First-principles data

Q: What does PBEsol give for In2O3 (indium oxide) in Pbca (+0.75% shear strain between [100] and [001])?
A: The energy relative to the unstrained cell is 0.156 meV/atom and the shear stress is 0.553 GPa.

Task: estimate the PET-MAD-S 1.6+D3(BJ) (machine-learned potential) result for InN6Sc5 in C2/m (+3% biaxial strain in the (001) plane).
Answer: energy relative to the unstrained cell 24.11 meV/atom and mean in-plane stress, positive in tension 10.44 GPa

Q: What does MACE-MPA-0 (machine-learned potential) give for CoFe2Ni2 in R-3m (+1.5% biaxial strain in the (0001) plane, other dimensions held)?
A: The energy relative to the unstrained cell is 6.476 meV/atom and the mean in-plane stress, positive in tension is 5.802 GPa.

Task: estimate the PBE result for SiO2 (silica) in P6222 (-1% biaxial strain in the (11-20) plane).
Answer: energy relative to the unstrained cell 1.895 meV/atom and mean in-plane stress, positive in tension -2.009 GPa

Q: What does Stillinger-Weber (force field) give for HgTe8Zn7 in Pm (-1.5% biaxial strain in the (010) plane)?
A: The energy relative to the unstrained cell is 3.463 meV/atom and the mean in-plane stress, positive in tension is -1.304 GPa.

Task: estimate the LDA result for GeSn in P63mc (+1.2% biaxial strain in the (11-20) plane).
Answer: energy relative to the unstrained cell 3.232 meV/atom and mean in-plane stress, positive in tension 1.476 GPa

Task: estimate the PET-OMat-S+D3(BJ) (machine-learned potential) result for GaIn2O6Sc in R3 (+1.8% shear strain between [11-20] and [0001]).
Answer: energy relative to the unstrained cell 0.848 meV/atom and shear stress 1.220 GPa

Task: estimate the SevenNet-0 (machine-learned potential) result for Li2NbO6Os in R3 (+2.4% biaxial strain in the (0001) plane, other dimensions held).
Answer: energy relative to the unstrained cell 9.023 meV/atom and mean in-plane stress, positive in tension 5.454 GPa

Task: estimate the PET-MAD-S 1.6 (machine-learned potential) result for BaGe (barium monogermanide) in Cmcm (+2% uniaxial strain along [100]).
Answer: energy relative to the unstrained cell 2.861 meV/atom and uniaxial stress, positive in tension 1.374 GPa

Task: estimate the GFN1-xTB (tight binding) result for HfO8Ti3 in Immm (+2% uniaxial strain along [010], other dimensions held).
Answer: energy relative to the unstrained cell 2.947 meV/atom and uniaxial stress, positive in tension 4.726 GPa

Q: What does PBEsol give for CuGaSTe in R3m (-2% uniaxial strain along [0001])?
A: The energy relative to the unstrained cell is 3.130 meV/atom and the uniaxial stress, positive in tension is -2.218 GPa.

Q: What does PET-OMAD-S (machine-learned potential) give for GeMoSi5W2 in Cm (-0.75% biaxial strain in the (001) plane)?
A: The energy relative to the unstrained cell is 2.254 meV/atom and the mean in-plane stress, positive in tension is -3.591 GPa.

Task: estimate the LDA result for 2H-SnS2 in P-3m1 (+3.6% shear strain between [1-100] and [0001]).
Answer: energy relative to the unstrained cell 0.944 meV/atom and shear stress 0.362 GPa

Q: What does LDA give for wurtzite indium arsenide in P63mc (+1.5% biaxial strain in the (0001) plane)?
A: The energy relative to the unstrained cell is 4.465 meV/atom and the mean in-plane stress, positive in tension is 1.750 GPa.

Task: estimate the SevenNet-0 (machine-learned potential) result for B2PrRu3 in P6/mmm (-1% biaxial strain in the (0001) plane).
Answer: energy relative to the unstrained cell 2.816 meV/atom and mean in-plane stress, positive in tension -3.313 GPa

Q: What does PBE+D3 give for CdHgSe2 in P3m1 (-4.5% biaxial strain in the (11-20) plane, other dimensions held)?
A: The energy relative to the unstrained cell is 37.99 meV/atom and the mean in-plane stress, positive in tension is -4.324 GPa.

Q: What does r2SCAN give for layered perovskite strontium pyroniobate in Cmc21 (-1% biaxial strain in the (100) plane)?
A: The energy relative to the unstrained cell is 1.694 meV/atom and the mean in-plane stress, positive in tension is -1.682 GPa.

Q: What does PET-OMAD-S (machine-learned potential) give for CHf2N3Zr2 in Imm2 (+1% biaxial strain in the (010) plane)?
A: The energy relative to the unstrained cell is 4.149 meV/atom and the mean in-plane stress, positive in tension is 5.505 GPa.

Task: estimate the PBEsol result for Ga3AlN2P2 in Cmm2 (+3.6% biaxial strain in the (001) plane, other dimensions held).
Answer: energy relative to the unstrained cell 30.70 meV/atom and mean in-plane stress, positive in tension 8.407 GPa

Task: estimate the PBEsol result for CSi2N4 in P21/m (+1% uniaxial strain along [010]).
Answer: energy relative to the unstrained cell 1.318 meV/atom and uniaxial stress, positive in tension 4.669 GPa

Task: estimate the PET-MAD-S 1.6+D3(BJ) (machine-learned potential) result for orthorhombic dicalcium germanide (-1.5% biaxial strain in the (001) plane).
Answer: energy relative to the unstrained cell 2.701 meV/atom and mean in-plane stress, positive in tension -1.085 GPa

Q: What does PBE+D2 give for TiO2 (titanium dioxide) in P3221 (+0.8% biaxial strain in the (0001) plane)?
A: The energy relative to the unstrained cell is 0.433 meV/atom and the mean in-plane stress, positive in tension is 0.522 GPa.

Task: estimate the PBE+D3(BJ) result for beta-bismuth monoiodide (+2.25% uniaxial strain along [100], other dimensions held).
Answer: energy relative to the unstrained cell 1.329 meV/atom and uniaxial stress, positive in tension 0.478 GPa

Q: What does SevenNet-l3i5 (machine-learned potential) give for cubic zirconium nitride (-0.8% uniaxial strain along [110])?
A: The energy relative to the unstrained cell is 0.697 meV/atom and the uniaxial stress, positive in tension is -2.282 GPa.